{"compound": "triclinic SrLiP₃O₉", "space_group": "P1̄, triclinic", "system": "(010) surface, O-terminated, with O, O and P beneath", "method": "r2SCAN", "Δz of surface O (positive away from the slab center) [Å]": 0.04}
{"compound": "tetragonal ZnCd₂Hg₂Se₅", "space_group": "I4̄m2, tetragonal", "system": "(100) surface, ZnCd2Hg2Se5-terminated, with ZnCd2Hg2Se5 beneath", "method": "r2SCAN+rVV10", "Δz of surface Hg (positive away from the slab center) [Å]": -0.53, "Δz of surface Cd (positive away from the slab center) [Å]": -0.55, "Δz of surface Zn (positive away from the slab center) [Å]": -0.58}
{"compound": "Au3TaTe4", "space_group": "P-43m", "system": "(110) surface, ending in half a plane of Au2Te2 over AuTaTe2", "method": "r2SCAN+rVV10", "Δz of surface Te (positive away from the slab center) [Å]": -0.03, "Δz of surface Au (positive away from the slab center) [Å]": -0.37}
{"compound": "tetragonal Bi₂GdO₄Cl", "space_group": "P4/mmm, tetragonal", "system": "(102) surface, O-terminated, with O and Bi beneath", "method": "r2SCAN", "Δz of surface O (positive away from the slab center) [Å]": -0.25}
{"compound": "orthorhombic TaMg₂N₃", "space_group": "Cmc2₁, orthorhombic", "system": "(100) surface, Mg-terminated, with N beneath", "method": "r2SCAN", "Δz of surface Mg (positive away from the slab center) [Å]": -0.18}
{"compound": "orthorhombic CoCs₂O₃", "space_group": "Cmce, orthorhombic", "system": "(001) surface, CsO-terminated, with CsO and Co beneath", "method": "r2SCAN+U", "Δz of surface O (positive away from the slab center) [Å]": -0.06, "Δz of surface Cs (positive away from the slab center) [Å]": -0.07}
{"compound": "orthorhombic RuB₂", "system": "(010) surface, terminated by a half-occupied layer of Ru, with B beneath", "method": "r2SCAN", "Δz of surface Ru (positive away from the slab center) [Å]": -0.30}
{"compound": "orthorhombic perovskite HfSrO₃", "space_group": "Pnma, orthorhombic", "system": "(001) surface, terminated by 2 O, with O beneath", "method": "r2SCAN", "Δz of surface O (positive away from the slab center) [Å]": -0.34}
{"compound": "orthorhombic Hg₄TeS₃", "space_group": "Pmn2₁, orthorhombic", "system": "(010) surface, Hg-terminated, with Te beneath", "method": "r2SCAN+rVV10", "Δz of surface Hg (positive away from the slab center) [Å]": -0.75}
{"compound": "orthorhombic In₄PdCe", "space_group": "Cmcm, orthorhombic", "system": "(001) surface, terminated by a half-occupied layer of CePdIn, with In beneath", "method": "r2SCAN", "Δz of surface Ce (positive away from the slab center) [Å]": -0.50, "Δz of surface Pd (positive away from the slab center) [Å]": -0.70, "Δz of surface In (positive away from the slab center) [Å]": -0.01}
{"compound": "C6H18MnN4Se3Sn", "space_group": "P-1", "system": "(001) surface, ending in H over 2 H", "method": "r2SCAN+rVV10", "Δz of surface H (positive away from the slab center) [Å]": 0.01}
{"compound": "monoclinic NH₄AsO₂", "space_group": "P2₁/c, monoclinic", "system": "(100) surface, H-terminated, with NH₂O beneath", "method": "r2SCAN+rVV10", "Δz of surface H (positive away from the slab center) [Å]": -0.19}